1. Ir₆Pt [No. 71]: DFT-r2SCAN N(E) within ~0.4 eV of EF 0.956 states/eV per atom